| Crystal | Symmetry | Case | Functional | Remark | Change in fault energy per 1% of sites, estimated for a dilute random solid solution [mJ/m²] |
|---|---|---|---|---|---|
| Ru | Fm-3m | Ga on Ru's site at the coherent twin boundary on (111) | r2SCAN | this method missed its lab check; the reference site may not be converged | 9.3 |
| Au | Fm-3m | Co on Au's site at the coherent twin boundary on (111) | r2SCAN | this method missed its lab check; an electronic state is unsure | 1.2 |
| iridium | Fm3̄m | substitutional Co solute on the Ir site at a coherent (111) twin boundary | r2SCAN | this method missed its lab check | -5.0 |
| Rh | Fm-3m | Se on Rh's site at the intrinsic stacking fault on (111) | r2SCAN | this method missed its lab check | -9.2 |
| platinum | Fm3̄m | Y substituting for Pt at an intrinsic stacking fault (ISF) on (111) | r2SCAN | this method missed its lab check | -18.7 |
| aluminium | Fm3̄m | substitutional Fe solute on the Al site at a coherent (111) twin boundary | r2SCAN | this method missed its lab check; the reference site may not be converged | 6.6 |
| copper | Fm3̄m | Rh substituting for Cu at an intrinsic stacking fault (ISF) on (111) | r2SCAN | this method missed its lab check | 0.7 |
| metallic silver | Fm3̄m | substitutional Li solute on the Ag site at a coherent (111) twin boundary | r2SCAN | this method missed its lab check | -0.2 |